{"formula": "monoclinic HfO2", "case": "vacancy–Sr defect pair (V_O–Sr_Hf)", "xc": "r²SCAN", "remark": "the host may rearrange around Sr_Hf–v_O(+2); a lower state of Sr_Hf–v_O(+2) may be missing; the host may rearrange around Sr_Hf(0)", "binding energy of the complex (Sr_Hf^0 + V_O^2+ → (Sr_Hf–V_O)^2+, positive if bound) [eV]": 1.11}
{"formula": "monoclinic ordered Hf0.5Zr0.5O2", "sg": "Pc", "case": "Y–La defect pair (Y_Hf–La_Hf), ordered alloy structure", "xc": "HSE", "binding energy of the complex (La_Hf^0 + Y_Hf^0 → (La_Hf–Y_Hf)^0, positive if bound) [eV]": 0.81, "binding energy of the complex (La_Hf^- + Y_Hf^- → (La_Hf–Y_Hf)^2-, positive if bound) [eV]": -0.18}
{"formula": "beta-Ga2O3", "sg": "C2/m", "case": "Hf on Ga's site next to Zr on Ga's site", "xc": "r²SCAN", "binding energy of the complex (Hf_Ga^+ + Zr_Ga^+ → (Hf_Ga–Zr_Ga)^2+, positive if bound) [eV]": -0.26}
{"formula": "monoclinic ZrO2", "sg": "P21/c", "case": "F–N defect pair (F_i–N_O)", "xc": "PBE0", "remark": "N_O–F_i(+6) can rearrange into a lower defect; the host may rearrange around N_O–F_i(+6); N_O–F_i(+6) may not be converged; N_O–F_i can rearrange into a lower defect; F_i(+1) can rearrange into a lower defect; F_i can rearrange into a lower defect", "binding energy of the complex (N_O^5+ + F_i^+ → (N_O–F_i)^6+, positive if bound) [eV]": 1.61}